DFT results

Crystal	Symmetry	Case	Functional	Remark	Result
reaction Ir(acac)(CO)2* → Ir(CH3C(O)CC(CH3)O)(CO)2* + H* on Ir(111) precovered with 7.4 O per nm²	-	1.61 nm² cell, acac: acetylacetonate	harmonic transition-state theory on r²SCAN+rVV10//rev-vdW-DF2	the same calculation in rev-vdW-DF2 missed its lab check on clean surfaces' barriers; may be too fast, as any rise to the separated fragments isn't counted	log10(k_1/s⁻¹), forward step, T = 200 °C 2.3; log10(k_1/s⁻¹), forward step, T = 300 °C 4.1; log10(k_1/s⁻¹), forward step, T = 400 °C 5.3; log₁₀ of the reaction probability per gas-surface collision at 300 °C, without blocking by the layer 0.0
reaction [In(NO3)(H2O)5]²⁺ ⇌ [In(NO3)(OH)(H2O)4]⁺ + H⁺ in aqueous solution	-	ligand, in any protonation state: nitrate	ωB97M-V/SMD//B3LYP-D4 with 12 explicit outer waters	this method missed its lab check; the method's mean absolute error on like measurements is 1.6 log units	acid ionization constant (pK_a) at 25 °C 1.5; ΔG° of reaction at 25 °C 8.7 kJ mol⁻¹
gallium(III) nitride	P63mc	Mg_Ga at an (a+c)-type threading mixed dislocation, b = (1/3)⟨11-23⟩, u = [0001], gliding on (1-100), lowest-energy core of those found, linear defect density 1/(10.4 Å)	DFT (r2SCAN)	this method missed its lab check in Si; may not be converged with the cell's size; an atom probe ranks the edge and mixed cores the other way; the clean core glided as it trapped holes	binding energy to the dislocation (positive = attractive) at a Fermi level 0.5 eV above the VBM 1.53 eV; binding energy to the dislocation (positive = attractive) at a Fermi level 1.99 eV above the VBM 0.94 eV
NiAl	Pm-3m	step along [011] on the Al-ended (100) surface, unreconstructed, one layer high, from the vicinal (5 -1 1) surface with terraces 10.1 Å wide, second lowest-energy edge termination in PBEsol at midway chemical potentials, whose least coordinated atom is Al with 6 neighbours, stoichiometric	DFT-PBEsol	such dipoles came out smaller than the few measured ones	step dipole moment per repeat unit (positive when it reduces the work function) 0.057 D
surface reaction MoO2Cl2(a) → MoOCl2(a) + O(a) on the Si termination of tetragonal MoSi2(112) in the presence of 7.3 preadsorbed O atoms per nm²	-	surface cell area 1.24 nm²	RPBE//rev-vdW-DF2	the layer has a lower arrangement that the search missed; the surface itself rearranges; may include a further rebuilding of the surface; only an estimate, as no saddle converged	E_TS − E(gas-phase reactant) -1.22 eV
non-crystalline Al2O3 with 7.2 surface OH groups per square nanometer	-	reaction CHO2* + H2 → HCOOH + H* at a full inhibitor layer of HCOOH (bound by HCOOH + OH* → CHO2* + H2O; 4.5 per nm²), surface cell area 1.11 nm², p = 10 Pa	transition-state theory on HSE06-D3(BJ)//r²SCAN+rVV10	r2SCAN+rVV10 missed its lab check on layers' densities and losses; one patch of a glass that a learned potential made; the loss may only thin the layer; the slab has a lower form	log10 of the net rate per site in s⁻¹ at 150 °C, ignoring competing reactions -17.4; log10 of the net rate per site in s⁻¹ at 250 °C, ignoring competing reactions -12.6; log10 of the net rate per site in s⁻¹ at 350 °C, ignoring competing reactions -9.4; log10 of the net rate per site in s⁻¹ at 450 °C, ignoring competing reactions -7.2
two-atom system of uncharged Rh and Ta in free space	-	unrestricted formalism, lowest electronic state obtained	scalar-relativistic PBE0	unlike r2SCAN's	2M_S at R = 0.35 Å 0.00; 2M_S at R = 0.6 Å 2; 2M_S at R = 1.2 Å 2
GaN (wurtzite), Zn content 16.7% and Si content 16.7% of cation sites	-	relaxed lattice parameters and positions (zero stress), one Ga32Zn8Si8N48 SQS, no configurational averaging	r²SCAN+rVV10	not checked against measurements	lattice parameter a 3.148 Å; c lattice parameter 5.127 Å
AlCl3 on mono-H-terminated Ge(100)-(2×1), both dimer atoms carrying one H each	-	adsorbed as the whole molecule, 0.78 per square nanometre	RPA+rSE@PBEsol//r²SCAN+rVV10	not checked against measurements; counts from the monomer, though the vapour can be largely dimers	adsorption energy E_ads (negative = exothermic) -0.90 eV
organosilicate glass (SiCOH) with 25% of its bridges as Si-CH2-Si (Si32C16O48H32 model)	-	one NO molecule, at one cell's bottleneck, in a ring of 7 Si, 1 C and 6 O atoms, centred 2.06 Å from the nearest atom of the undisturbed glass, closest contact O to H 2.13 Å, at the transition state	r²SCAN+rVV10	the glass is a bond-switching model; the search can miss sites where the gas takes an electron or reacts	sum of the net Bader charges of the molecule's atoms -0.03 e; fraction of the free-molecule spin retained on the molecule 0.96; guest molecule bond length 1.162 Å; greatest distance moved by any atom of the glass 1.19 Å; E_strain (glass) 0.44 eV
ZrO2 in the monoclinic P21/c phase	-	epitaxially strained to the (011) plane of the polar phase at +1% biaxial strain, in its own lowest-energy orientation	DFT-PBEsol	not checked against measurements	shortest pseudocubic lattice parameter 5.001 Å; length of the middle pseudocubic axis 5.252 Å; pseudocubic long-axis length 5.309 Å
Bi-substituted 4H-SiC (P63mc, 2.08% of Si atoms replaced, dopant density 1.0×10²¹ cm⁻³)	-	neutral dopant in a periodic supercell, quasi-cubic site with 4 C neighbors, undoped r2SCAN lattice parameters, 3m site symmetry, without SOC	LAK on r²SCAN geometries	not checked against measurements; another form is close in energy, and other methods may prefer it; one dopant per cell can't show mixed charge states	ratio of free-carrier concentration in the host bands to dopant concentration 0.00